amorphous SiO2 with 4.1 OH per nm², reaction O-H* + GaCl3 → O-GaCl2* + HCl, 1.45 nm² cell / rev-vdW-DF2//r2SCAN+rVV10 (remark: r2SCAN+rVV10 missed its lab check on barriers; one patch of a glass that a learned potential made; the reference surface relaxed to a lower form; the slab has a lower form) / transition-state energy (relative to the separated reactants): -0.35 eV
rutile SnO2 (P42/mnm), Cd on Sn's site, with the pure elements as reservoirs / rev-vdW-DF2 with HSE06 band edges (remark: not checked against measurements) / formation energy with Fermi level in mid gap: 5.67 eV / most stable charge with Fermi level in mid gap: -1 e
amorphous InGaZnO4 (cooled at 3 K/ps), O atom (bonded to 1 Ga and 2 Zn; to 1 In, 1 Ga and 2 Zn without the defect; 3.43 Å from the defect) at an O vacancy (charge +2; the missing O was bonded to 1 In, 1 Ga and 1 Zn; nearest metals Zn at 2.3 Å, Zn at 2.8 Å, Ga at 3.0 Å, Ga at 3.0 Å and In at 3.2 Å) / r²SCAN (remark: not checked against measurements; a learned potential made the glass; without the cell's charged background, about 0.2 eV higher per unit of positive charge; with the core hole its sign may differ) / initial-state O 1s binding-energy shift (relative to its element's mean in the defect-free film): -0.15 eV / initial-state O 1s binding-energy shift (relative to the same atom without the defect): -0.48 eV
Si3H8 adsorbed on Si-terminated ZrSi2(021) (axes c < a < b) / optB88-vdW//rev-vdW-DF2 (remark: the same calculation in rev-vdW-DF2 missed its lab check; a pose with a barely broken bond is lower; some starts fell apart, so it may be short-lived) / adsorption energy (negative if bound): -0.83 eV / formation energy (against SiH4(g) and H2(g)): -0.63 eV
isolated Ru adatom on W(110) with 25% Co in the top layer / GGA-PBEsol (remark: not checked against measurements; the added element's arrangement is assumed) / hopping diffusion barrier in the easiest direction: 0.999 eV / barrier for exchange with a surface atom: 1.069 eV
a 2-atom Pt cluster on bare TiN(100), unreacted with the surface / r2SCAN+rVV10 (remark: this method missed its lab check) / energy of the heaped or upright form less the flat-lying form: 0.76 eV
Co(0001) (clean surface), surface Co atom (bonded to 9 Co, and to C of the adsorbate; 0.1 Å above the adsorbate-free surface's top heavy atom; one of 6 alike) beside reacted AlMe3 (split into CH3Al (on Co) and 2 × CH3 (on Co)), areal coverage of 1.19 per square nanometer / PBEsol ΔSCF on r2SCAN+rVV10 geometries (remark: its lab check passed, but had no case like this; its calibration, in a metal, may not carry over; other products may be lower; about the mean of a spin-split line) / core-level Co 2p3/2 binding energy (from the Fermi level, calibrated to one measured line): 778.25 eV
bilayer of a-HfO2 on top of a-Al2O3, O atom (bonded to 1 Al at 1.83 Å and 2 Hf at 2.06 to 2.12 Å; 1.6 Å from the defect's centre; 1.3 Å into the amorphous HfO2 from the interface) at an O vacancy (charge +2; 1.7 Å into the amorphous HfO2 from the interface) in a stack / r2SCAN ΔSCF on HSE06 geometries (remark: atoms' shifts narrowly missed their lab check; one small model of the interface; includes a wider rearrangement of the stack) / core-level O 1s binding-energy shift (relative to the mean line inside the amorphous HfO2 without the defect): 0.92 eV
Ti-doped polar orthorhombic ZrO2 (Pca2₁) with Ti on 6.25% of cation sites, polar-phase (001) in-plane lattice, ε_∥ = +1%, this phase in its lowest-energy epitaxial orientation, single quasirandom Zr30Ti2O64 supercell / DFT-LDA (remark: not checked against measurements) / energy relative to the polar Pca21 film: -3.9 meV per formula unit
bare wurtzite ZnO(10-10), ordered monolayer of the thiol C8H18S (R-SH → RS* + H*, R = octyl, H* on a surface anion), 2-molecule cell, 3.98 molecules/nm² / BEEF-vdW on rev-vdW-DF2 geometries (remark: not checked against measurements) / reaction energy per molecule (from the uncoated surface and the gas, negative if favourable): -2.08 eV
gas-phase dissociation SiF3(OtBu) → SiF3 + OtBu / r2SCAN-D4//ωB97X-D3(BJ) (remark: not checked against measurements) / bond dissociation energy at 0 K: 5.19 eV
gas-phase dissociative ionization e⁻ + HfCl2(OiPr) → HfCl(OiPr) + Cl⁺ + 2 e⁻ / PBE0-D3(BJ)//ωB97X-D3(BJ) (remark: not checked against measurements; the spin-orbit correction may lower a closed shell slightly too much) / thermochemical threshold energy at 0 K: 18.25 eV
gaseous C6H5F, name: fluorobenzene / ωB97M-V//ωB97X-D3(BJ) / change in the cation's energy on relaxing from the neutral's geometry: -0.23 eV
the gas-phase reaction VI2 → VI + I / a collision-limit estimate on r2SCAN-D4//PBE0-D3(BJ) (remark: not checked against measurements) / log10 of an upper bound on the high-pressure rate constant in s⁻¹ (200 °C): -18.5 / log10 of an upper bound on the high-pressure rate constant in s⁻¹ (300 °C): -12.3 / log10 of an upper bound on the high-pressure rate constant in s⁻¹ (400 °C): -8.0
clean MgO(100), Cl atom (bonded to Si, and to Mg of the surface; Cl-Si 2.13 Å, Cl-surface Mg 2.74 Å) of intact adsorbed Si2Cl6, areal coverage of 0.71 per square nanometer / PBEsol ΔSCF on r2SCAN+rVV10 geometries (remark: its lab check passed, but had no case like this; a bond of the surface opens) / core-level Cl 2p3/2 binding energy (from the vacuum level of the adsorbate-free surface, calibrated to one measured line): 204.04 eV
zircon-type HfSiO4, silicon vacancy, charge +1, spin 3/2, about Cs symmetry, nucleus: O with 1 Si at 1.78 Å and 2 Hf at 2.20 to 2.29 Å, 4.59 Å from the atom with the most spin, mean of 2 alike / DD-PBE0 on HSE06 geometries (remark: this charge is never the stable one; a lower, rearranged state exists; the state is in doubt; the ground state is unsure) / isotropic ¹⁷O hyperfine coupling a: -20.0 MHz / axial ¹⁷O hyperfine coupling b (A∥ = a + 2b): -25.5 MHz / quadrupole coupling eQVzz/h of ¹⁷O: -7.00 MHz / net spin on the atom (in its Voronoi cell): 0.475 electrons